HSE06 at r2SCAN's lattice run on quartz (SiO2) (P3221), S at the O position complexed with P at the Si position, charge state -1, C1 symmetry (remark: further local modes may be missing) finished: average distance between the defect P atom and 3 neighboring O atoms = 1.646 Å
LAK on r2SCAN geometries run on amorphous In-Ga-Zn oxide (In:Ga:Zn = 3:1:1), In atom (bonded to 7 O at 2.06 to 2.44 Å), defect-free, quenched sample 1 (remark: such values missed their lab check, which had only other elements; a learned potential made the glass) finished: nuclear quadrupole interaction constant C_Q(¹¹⁵In) = -338 MHz
r2SCAN+rVV10 run on cubic In4AsP3 (P-43m), F at the P position, ordered phase of the alloy finished: net atomic charge of F from Bader analysis, defect charge state +2 = -0.81 e, net atomic charge of F from Bader analysis, defect charge state 0 = -0.83 e
LAK on r2SCAN geometries run on a-InGaZnO4 at a low density of 4.75 g/cm³, O atom (bonded to 1 In and 2 Ga; 3.91 Å from the defect) at an O vacancy holding one H (charge +1; as H on metal; the missing O was bonded to 2 In and 1 Ga; nearest metals Ga at 1.7 Å, In at 2.1 Å, Zn at 3.3 Å, In at 3.4 Å and In at 3.6 Å) (remark: such values missed their lab check; a learned potential made the glass; includes a lasting rearrangement of the glass) finished: ¹⁷O C_Q = 3.63 MHz
r2SCAN-D4//PBE0-D3(BJ) run on gas-phase reaction TaCl4(dmae) → TaCl4 + dmae, dmae: 2-dimethylaminoethoxo (remark: not checked against measurements) finished: reaction enthalpy for bond cleavage at 298 K = 433.9 kJ mol⁻¹
r2SCAN+rVV10 run on amorphous HfO2 with 6.7 × 10¹⁴ F atoms/cm², full inhibitor layer of butanethiol (bound by BuSH + F* → C4H9S* + HF), surface cell area 1.19 nm², 4.2 molecules nm⁻² (remark: one patch of a glass that a learned potential made; sensitive to the site; the full layer is unfavourable at 200 °C and 100 Pa; the slab has a lower form; this layer may not form) finished: average S-Hf bond length to the surface = 2.61 Å, mean qB of the largest adsorbed fragment of each molecule = -0.57 e, change in cell dipole moment relative to the uninhibited surface, positive with the positive end outward = 0.63 e Å
transition-state theory on HSE06-D3(BJ)//r2SCAN+rVV10 run on amorphous MoO3 with 4.1 × 10¹⁴ OH/cm² (model of Mo native oxide), reaction MoCl5 → MoCl4* + Cl* at a full inhibitor layer of butanethiol (bound by BuSH + OH* → C4H9S* + H2O; 4.1 per nm²), less one molecule per cell,, 1.46 nm² periodic slab, gas held at 10 Pa (remark: not checked against measurements; a structure isn't fully relaxed; from a constrained structure, not a true saddle; its electronic state is in doubt; may be too low, as electrons probably enter the slab's coarsely sampled conduction band; one patch of a glass that a learned potential made; with estimated vibrations) finished: common logarithm of the forward reaction rate coefficient (per second, from the adsorbed state) at 400 °C = 5.6
r2SCAN run on amorphous oxide with a metal composition of In:Ga:Zn = 4:2:3, O atom (bonded to 1 Ga and 2 Zn; 2.92 Å from the defect) at interstitial H (charge -1; as a hydroxyl; nearest metals Zn at 2.5 Å, Zn at 2.5 Å, In at 2.6 Å, In at 2.9 Å and In at 3.0 Å) (remark: not checked against measurements; a learned potential made the glass; it may ionize in a larger cell; metals trap two of the electrons, and in HSE06 such forms are almost never as stable as charge +1; without the cell's charged background, about 0.2 eV higher per unit of positive charge; with the core hole its sign may differ) finished: O 1s BE shift (initial state only) vs. mean O BE of the defect-free film = -0.19 eV, initial-state ΔBE(O 1s) vs. the same atom without the defect = 0.19 eV
HSE06 on r2SCAN geometries run on amorphous oxide with a metal composition of In:Ga:Zn = 2:1:2, O atom (bonded to 2 In and 2 Zn; 2.79 Å from the defect) at an O vacancy (charge +2; the missing O was bonded to 2 In and 2 Zn; nearest metals Zn at 1.8 Å, In at 2.3 Å, Zn at 2.9 Å, In at 2.9 Å and Zn at 3.2 Å) (remark: such values missed their lab check; a learned potential made the glass) finished: ¹⁷O C_Q = -2.11 MHz
LAK on r2SCAN geometries run on amorphous oxide with a metal composition of In:Ga:Zn = 2:1:1, O atom (neighbours Ga at 1.89 Å (which has 4 O), Ga at 1.91 Å (4 O), In at 2.17 Å (5 O); 3.03 Å from the defect) at an O vacancy (charge +1; the missing O was bonded to 3 In; nearest metals In at 1.8 Å, In at 2.1 Å, In at 2.3 Å, In at 3.1 Å and Ga at 3.3 Å) (remark: a learned potential made the glass; it may ionize in a larger cell; this form is never the stable one in HSE06) finished: s-orbital spin population in the atom's PAW sphere = 0.011 electrons, p contribution to the atom's net spin in its projector augmented-wave (PAW) sphere = 0.051 electrons
ωB97M-V/C-PCM//B3LYP-D4 run on reaction HCl + SiH2(SiH3)2 → H2 + SiHCl(SiH3)2 in aqueous solution, pure water as a continuum only, non-dissociated solutes at 1 mol/L (remark: checked against only a few measurements) finished: ΔG_rxn at 25 °C = -59.0 kJ mol⁻¹
CCSD(T)//ωB97X-D3(BJ) run on the gas-phase dissociative electron attachment e⁻ + MoO2H → MoO2⁻ + H (remark: not checked against measurements; some of this molecule's thresholds have a large triples correction) finished: thermochemical threshold at 0 K = 1.00 eV
r2SCAN+rVV10 run on Mo adatom defect in free-standing monolayer h-BN (remark: the conduction band edge is a weakly bound state; such values missed their lab check) finished: (0/1+) defect level below the bottom of the conduction band = 4.23 eV
PBEsol on rescaled r2SCAN geometries run on CoSi2 (Fm-3m), free-standing 1.64 nm diameter [100] nanowire, 90 atoms per repeat, as Co30Si60 (remark: this method missed its lab check on elements' work functions; partly reconstructed from the ideal cut) finished: WF = 4.66 eV
ωB97X-D3(BJ) run on the transition state of the gas-phase protolysis Mo(CH2CHCH2)Cp(CO)2 + CH3OH → Mo(CH2CHCH2)(CH3O)(CO)2 + CpH, singlet path finished: breaking Mo–C bond length = 2.70 Å, Mayer bond order (MBO) of the Mo–C bond being broken = 0.70, breaking H–O bond length = 1.33 Å, Mayer bond order (MBO) of the H–O bond being broken = 0.28, forming Mo–O bond length = 2.02 Å, MBO(Mo···O) for the bond being formed = 0.53
ωB97X-D3(BJ) run on gaseous ZrF4(SMe2), name: (dimethyl sulfide)tetrafluorozirconium finished: Hirshfeld atomic charge of Zr = 0.85 e, per-atom F Hirshfeld charge = -0.28 e, Hirshfeld charge on the dimethyl sulfide ligand = 0.28 e
transition-state theory on CCSD(T)//PBE0-D3(BJ) run on gas-phase reaction TiCp(OMe)3 + H2O → Ti(OH)(OMe)3 + CpH (remark: not checked against measurements; the barrier from the reactants' complex may be much higher) finished: log10 of the reaction frequency per molecule (s⁻¹) in 100 Pa of co-reactant at 200 °C = -7.9, log10 of the reaction frequency per molecule (s⁻¹) in 100 Pa of co-reactant at 300 °C = -6.1, log10 of the reaction frequency per molecule (s⁻¹) in 100 Pa of co-reactant at 400 °C = -4.8
PBE0-D3(BJ)//ωB97X-D3(BJ) run on the gas-phase dissociative electron attachment e⁻ + Ge(SiH3)4 → Ge(SiH3)3⁻ + SiH3 (remark: not checked against measurements) finished: thermochemical threshold at 0 K = 0.43 eV
r2SCAN (VASP) run on GaP (F-43m), Zn on Ga's site at the antiphase boundary on (110), after sliding sideways from the ideal structure, charge -1, relative to its site in the bulk (remark: not checked against measurements; the reference site may not be converged) finished: site energy at 0.9 Å from the fault center with 3 P and 1 Ga neighbors = 0.249 eV, E_site at d = 2.9 Å from the fault center (next to 4 P) = -0.068 eV, E_site at d = 4.9 Å from the fault center (next to 4 P) = 0.016 eV, E_site at d = 6.8 Å from the fault center (next to 4 P) = -0.029 eV
HSE06+D3(BJ)//r2SCAN+rVV10 run on 6-atom copper nucleus on the clean AlN(10-10) surface, no chemical reaction with the support (remark: the same calculation in r2SCAN+rVV10 missed its lab check; the flat form isn't level) finished: energy of the heaped or upright form less the flat-lying form = 0.07 eV
binary-encounter-Bethe (BEB) theory on Hartree-Fock orbitals with an ωB97M-V threshold run on gaseous RuEt(CO)2, name: dicarbonyl(ethyl)ruthenium (remark: not checked against measurements; Hartree-Fock's electronic state may differ from DFT's) finished: ⟨σ_ion v⟩ for Maxwellian electrons at kT_e = 2 eV = 4.7e-16 m³/s, ⟨σ_ion v⟩ for Maxwellian electrons at kT_e = 3 eV = 3.3e-15 m³/s, ⟨σ_ion v⟩ for Maxwellian electrons at kT_e = 5 eV = 2e-14 m³/s, ⟨σ_ion v⟩ for Maxwellian electrons at kT_e = 10 eV = 1e-13 m³/s
harmonic transition-state theory on r2SCAN+rVV10//rev-vdW-DF2 run on reaction Sc(CH3CH(CH2)CH3)Cl2* → Sc(CH3C(CH2)CH3)Cl2* + H* on Al/Sc-terminated Al3Sc(111) (remark: the same calculation in rev-vdW-DF2 missed its lab check on barriers; the barrier may be too low, as DFT didn't follow the whole path) finished: log10(kf/s⁻¹) at 200 °C = 8.2, log10(kf/s⁻¹) at 300 °C = 9.0, log10(kf/s⁻¹) at 400 °C = 9.6, log10 of the reverse rate constant in s⁻¹ at 300 °C, per site at unit coverages = 6.3
PBEsol run on cubic Nb (Im-3m), H interstitial at the 1/2⟨111⟩ screw dislocation, dislocation with b = 1/2⟨111⟩ lying along ⟨111⟩, defect–image distance 8.5 Å along the line finished: nearest-neighbor distance of H at the dislocation core = 1.97 Å, q_Löwdin(H) at the dislocation core = -0.12 e, lowest-energy site to core center distance = 2.2 Å, ΔV/V (Voronoi) of its most favorable site in the clean core = 1.8 %
r2SCAN+rVV10 run on HCl-adsorbed InP(110) (surface density 8.2 HCl nm⁻², no preadsorbed species), 1.47 nm^2 surface supercell (remark: a rebuilt layer, which a real surface needn't reach; from a provisional projection) finished: mean ICOHP per H-P bond, added H with 1 P neighbors = -6.55 eV, ⟨ICOBI⟩(H–P), added H, CN_P = 1 = 0.96
scalar-relativistic Hartree-Fock run on isolated neutral Li–W atom pair, lowest electronic state found, head-on collision, vs. center-of-mass energy (remark: not checked against measurements) finished: distance of closest approach at 300 eV = 0.535 Å, distance of closest approach at 1000 eV = 0.349 Å, distance of closest approach at 3000 eV = 0.219 Å
transition-state theory on optB88-vdW//r2SCAN+rVV10 run on clean Cu(111), reaction [C6H6N]* + HfCpCl3 → Cl* + [C6H6N]Hf(C5H5)Cl2 (HfCpCl3 = trichloro(cyclopentadienyl)hafnium) at a full inhibitor layer of aniline (bound by aniline → C6H6N* + ½ H2; 5.4 per nm²), less one molecule per cell,, 1.48 nm² periodic slab, gas held at 10 Pa (remark: not checked against measurements; a lower path may exist; with estimated vibrations) finished: log10(r_net / s⁻¹) per site at 150 °C, competing reactions neglected = -26.3, log10(r_net / s⁻¹) per site at 250 °C, competing reactions neglected = -21.5, log10(r_net / s⁻¹) per site at 350 °C, competing reactions neglected = -18.2
B3LYP-D4/C-PCM run on the aqueous cleavage of the Si-H bond of Si(OSiH3)3-H (a cluster model of silicon's native oxide) by HF2⁻, 3 further explicit waters, etchant at 1 mol/L, associative path (remark: this method missed its lab check) finished: increase in Gibbs energy at 25 °C across the pair of points setting the barrier in ωB97M-V = 102.3 kJ mol⁻¹
ωB97M-V//ωB97X-D3(BJ) run on gaseous MoF2Cl3, name: trichlorodifluoromolybdenum finished: energy of the relaxed cation relative to the cation at the neutral geometry = -0.52 eV, negative-ion energy change on relaxing from the neutral's geometry = -0.45 eV
ωB97M(2) with measured sublimation enthalpies and rev-vdW-DF2's formation energy of the solid run on reaction Co(acac)3(g) + SiH3CH3(g) → CoSi(s) + 13/5 CH2CCHCCH(g) + 3 CO2(g) + 83/10 H2(g), acac: acetylacetonate (remark: the same calculation in ωB97M-V missed its lab check) finished: ΔHr at 298 K = 11.82 eV
RPBE on rescaled r2SCAN geometries run on additional N atom in a-Ru50Ta50, averaged over supercells, no ZPE correction (remark: not checked against measurements; for H in metallic glasses such barriers are mostly above the measured ones; a learned potential made the glass) finished: per-atom permeation barrier relative to gaseous N2 = 0.23 eV, activation energy of the diffusion coefficient = 1.64 eV
scalar-relativistic LDA run on isolated neutral Ti–I atom pair, lowest state found, referenced to the free atoms (remark: not checked against measurements) finished: interaction energy ΔE_int at 1.2 Å = 77.15 eV, interaction energy ΔE_int at 1.3 Å = 51.54 eV, interaction energy ΔE_int at 1.4 Å = 34.10 eV, interaction energy ΔE_int at 1.5 Å = 22.15 eV, interaction energy ΔE_int at 1.6 Å = 13.45 eV, interaction energy ΔE_int at 1.8 Å = 3.386 eV
optB88-vdW//rev-vdW-DF2 run on the reaction SiCl2CH3* → SiClCH3* + Cl* on Ni(111) (remark: the same calculation in rev-vdW-DF2 missed its lab check) finished: forward barrier Ea,fwd, referenced to the adsorbed reactant = 0.02 eV